formula, space group, system, theory, remark, result
"monoclinic HfO₂(001) after fluorination, with 7.6 F atoms/nm² in bridge sites", -, "C atom (bonded to 3 H and C) of intact adsorbed EtOH, 0.95 nm⁻² coverage", PBEsol ΔSCF on r2SCAN+rVV10 geometries, "not checked against measurements; one of several forms of this termination; the surface is metastable, as it has a lower form", C 1s binding energy shift referenced to gas-phase ethanol (C bonded to 3 H and C) 0.14 eV
Pt_6 cluster on a 1T-PtSe₂ monolayer, -, lowest in energy among the flat-lying isomers, r2SCAN+rVV10, -, smallest Pt-Pt separation within the cluster 2.52 Å; shortest interatomic distance to Se in the surface 2.32 Å; total Bader charge of the cluster -0.49 e; cluster net spin magnetic moment from Hirshfeld analysis 0.0 μB; cluster–substrate binding energy excluding the relaxation of the detached cluster (positive = bound) 6.19 eV
"bond-breaking attack by aqueous F⁻, with NH₄⁺ present, on the Si–C bond of the low-k SiOCH model cluster Si(OSiH₃)(OH)₂–CH₃", -, "with 3 extra water molecules treated explicitly, 1 mol L⁻¹ preassembled etchant, via an associative pathway", PBE0-D3(BJ)/SMD//B3LYP-D4, this method missed its lab check, Gibbs free energy barrier at 25 °C (largest rise from the reactants or any preceding minimum) 163.8 kJ mol⁻¹; per-bond log10 TST rate (rate in s⁻¹) for 1 M preassociated etchant at T = 25 °C -15.9
interstitial H near the interface of Hf₀.₅Zr₀.₅O₂/SiO₂ on Si(001), -, "0.6 Å into the amorphous SiO2 from interface 2, the first interface of SiO2 with Hf0.5Zr0.5O2, bonded to 1 O at charge +1, bonded to 1 Hf at charge -1, Fermi level at the VBM of Si, against H2 molecules", HSE06 hybrid DFT, one site in one model; its depth differs with its charge; not checked against measurements, ΔHf (q = -1) 0.69 eV
diamond cubic silicon, -, "substitutional Mn dopant (Mn_Si), defect charge +1, spin magnetic moment 2 μB", r2SCAN meta-GGA, -, distance between Mn and its 4 nearest Si neighbours 2.42 Å; radial force constant kr between Mn and each of its 4 nearest Si neighbours 5.9 eV/Å²
gas-phase dissociation La(NMe2)2(OH) → La(NMe2)(OH) + NMe2, -, -, CCSD(T)//ωB97X-D3(BJ), not checked against measurements, bond dissociation energy D_0 3.38 eV
gaseous Ru(CO)3(PMe3), -, name: tricarbonyl(trimethylphosphine)ruthenium, binary-encounter-Bethe (BEB) theory on G0W0 levels//ωB97X-D3(BJ), not checked against measurements, total electron impact ionisation cross-section at 50 eV 27.6 Å²; total electron impact ionisation cross-section at 70 eV 29.4 Å²; total electron impact ionisation cross-section at 100 eV 28.9 Å²; total electron impact ionisation cross-section at 200 eV 23.4 Å²; total electron impact ionisation cross-section at 500 eV 13.9 Å²; total electron impact ionisation cross-section at 1000 eV 8.51 Å²
outward diffusion of C at the Ni-terminated δ-Ni₂Si(100) surface, -, "cell convention b < a < c, C, 1.9 nm⁻², most stable site with depth d ≤ 2.15 Å → most stable site on the surface", rev-vdW-DF2, not checked against measurements; a lower minimum on the inner side makes the barrier from there higher; the highest saddle may be that of a move along the surface, change in the energy barrier on including zero-point energy -0.01 eV
2-atom Re cluster on the Ta(110) surface, -, "lowest-energy structure found, unreacted with the surface", r2SCAN+rVV10, this method missed its lab check, "energy gain per atom on clustering of isolated adatoms (positive if clustering is favourable) -0.07 eV; E_detach (one atom to an isolated adatom) -0.14 eV; E_f/atom, referenced to the bulk metal 1.03 eV; cohesive energy per atom of the adsorbed cluster, including its bonding to the surface, vs. free atoms (positive = bound) 6.93 eV"
amorphous Ga-Zn-O with Ga:Zn = 1:2, -, "Zn atom (neighbours O at 1.93, 2.00 and 2.01 Å; H at 1.82 Å; nearest metal Ga at 2.92 Å; 1.56 Å from the defect) at an O vacancy holding one H (charge 0; as H on metal; the missing O was bonded to 2 Ga and 1 Zn; nearest metals Zn at 1.6 Å, Ga at 2.0 Å, Ga at 2.6 Å, Ga at 3.2 Å and Zn at 3.2 Å)", r2SCAN meta-GGA, not checked against measurements; a learned potential made the glass; it may ionize in a larger cell; the isotropic part lacks core polarization; this form is never the stable one in HSE06, isotropic HFCC of ⁶⁷Zn 22.0 MHz; smallest-magnitude principal value of the ⁶⁷Zn hyperfine tensor 21.2 MHz; intermediate-magnitude principal value of the ⁶⁷Zn hyperfine tensor 21.5 MHz; zinc-67 principal hyperfine parameter A of largest magnitude 23.4 MHz
α-cristobalite SiO2(101) with 4.9 single silanols per nm², -, "reaction O-SbCl2* + H2O + H2O → O-SbCl(OH)* + HCl + H2O (co-reactant's ligand exchange; following O-H* + SbCl3 → O-SbCl2* + HCl; the grafted Sb is bonded to one O of the surface), 1.63 nm² cell", transition-state theory on ωB97M-V//r2SCAN+rVV10 with a CCSD(T) cluster correction, r2SCAN+rVV10 missed its lab check on barriers; the products lie above the transition state; the saddle may be that of another motion, "log10[k(100 °C)/s⁻¹], starting from the adsorbed state 1.4; log10[k(200 °C)/s⁻¹], starting from the adsorbed state 3.5; log10[k(300 °C)/s⁻¹], starting from the adsorbed state 4.9; log10[k(400 °C)/s⁻¹], starting from the adsorbed state 5.9"
WC, P-6m2, "Ir migration by the vacancy mechanism, on W's site, paired with a vacancy of W, rich limits set by the pure elements or spontaneous vacancies, ignoring other compounds", RPBE on r2SCAN geometries, the same calculation in r2SCAN missed its lab check; diffusion in real samples may be far faster, W-rich activation energy for diffusion via equilibrium vacancies 9.46 eV; C-rich activation energy for diffusion via equilibrium vacancies 9.06 eV